First-principles data

We ran r2SCAN+rVV10 on Fd-3m Si(100) on Pm-3m Mg3NF3(100) and found that its work per unit area to separate the interface into two free surfaces is 1.07 J/m^2, its shortest interatomic distance across the interface is 1.84 angstrom and its interfacial dipole shift is 2.15 eV.

We ran r2SCAN+rVV10 on a tetragonal Hf$_{3}$Ge$_{2}$(100)/orthorhombic GeAsSe(001) junction (remark: this method failed a lab check: work of separation) and found that its work per unit area to separate the interface into two free surfaces is 2.14 J/m^2.

When a tetragonal ZnSnAs$_{2}$(110)/tetragonal CdSnAs$_{2}$(110) junction is calculated with r2SCAN+rVV10, the reversible work per unit area to separate the interface into two free surfaces is 1.47 J/m^2, the shortest interatomic distance across the interface is 2.47 angstrom and the potential step due to the interface dipole is 0.08 eV.

We ran r2SCAN+rVV10 on a tetragonal TiAlN$_{2}$(001) [rock salt (100)]/H-phase Ti$_{2}$AlN(0001) junction and found that its work per unit area to separate the interface into two free surfaces is 3.04 J/m^2, its shortest interatomic distance across the interface is 2.46 angstrom and its contact potential difference (CPD) is -3.17 eV.

When P-3m1 HfTe2(0001) on I4/mcm Nb5Ge3(110) is calculated with r2SCAN+rVV10, the work per unit area to separate the interface into two free surfaces is 1.31 J/m^2, the shortest interatomic distance across the interface is 2.69 angstrom and the contact potential difference (CPD) is 0.95 eV.

When I41/amd TbAsO4(100) on I4/mmm La2O2Te(101) is calculated with r2SCAN+rVV10, the work per unit area to separate the interface into two free surfaces is 0.63 J/m^2, the shortest interatomic distance across the interface is 2.20 angstrom and the interfacial dipole shift is 1.64 eV.

When Pm-3m YbIn(110) on F-43m InSb(110) is calculated with r2SCAN+rVV10 (remark: this method failed a lab check: work of separation), the work per unit area to separate the interface into two free surfaces is 1.31 J/m^2.

When Ni on Al2O3 is measured, the work of adhesion is 0.645 J/m² (solid metal). We ran r2SCAN+rVV10 on Ni(001) on top of Al$_{2}$O$_{3}$(01−12) (corundum type) (remark: this method failed a lab check: a work of adhesion's change between two substrates) and found that its reversible work per unit area to separate the interface into two free surfaces is 1.61 J/m^2, its interfacial work of adhesion (bounded above by 2γ of the metal) is 1.61 J/m^2 and its contact angle θ is 117 deg.

We ran r2SCAN+rVV10 on a cubic InP(111)B/hexagonal CdSe(10-10) junction and found that its work per unit area to separate the interface into two free surfaces is 0.95 J/m^2, its shortest interatomic distance across the interface is 2.52 angstrom and its interfacial dipole shift is -0.54 eV.

We ran r2SCAN+rVV10 on a matlockite-type BaHBr(001)/tetragonal InGaAs$_{2}$(100) [zincblende (110)] junction and found that its work per unit area to separate the interface into two free surfaces is 0.22 J/m^2, its shortest interatomic distance across the interface is 3.13 angstrom and its interfacial dipole shift is 0.05 eV.

We ran r2SCAN+rVV10 on a rhombohedral RbNdSe$_{2}$(0001)/L-Mg$_{2}$NF(101) junction and found that its work per unit area to separate the interface into two free surfaces is 0.27 J/m^2, its shortest interatomic distance across the interface is 2.80 angstrom and its interfacial dipole shift is -0.70 eV.

We ran r2SCAN+rVV10 on a monoclinic LaTaO$_{4}$(100)/NaCl-type KH(110) junction and found that its work per unit area to separate the interface into two free surfaces is 1.14 J/m^2, its shortest interatomic distance across the interface is 2.32 angstrom and its interfacial dipole shift is 0.87 eV.